First-principles data

Formula	System	Functional	Remark	ΔEf (charge -1) [eV]
F_i defect in amorphous In-Ga-Zn oxide, cation ratio In:Ga:Zn = 2:2:1	site where it relaxes to a fluoride ion in the -1 charge state, d(F–In) = 2.19, 2.23, 2.46 Å, EF = EC, μ_F = ½E(F₂)	HISS	a learned potential made the glass; not checked against measurements; one site in one model	-3.95